DFT results

| formula | symmetry | system | functional | result |
|---|---|---|---|---|
| ScZr2Fe | Pnma | - | GGA-PBEsol | density of electronic states g(E) within roughly 0.4 eV on either side of the Fermi level 1.097 states/eV per atom; G_VRH 26.88 GPa; E_VRH 74.09 GPa; νH 0.378 |
| A15 triniobium aluminide | Pm-3n | - | rVV10 | density of electronic states g(E) within roughly 0.4 eV on either side of the Fermi level 1.300 states/eV per atom |
| MgCdIn4O8 | C2/m | neutral In vacancy (V_In) (4-fold site), 28 atoms/cell | RS-DDH | computed ε(lowest unoccupied) − ε(highest occupied) 0.812 eV; M_tot per cell 3 μ_B; maximum local spin moment 0.669 μ_B |
| Cd8SeSTe6 | Pm | - | r²SCAN | hole effective mass (harmonic mean over directions) 0.218 m0; mixing energy relative to Cd4STe3 and Cd4SeTe3 in the R3m structure -0.382 meV atom⁻¹ |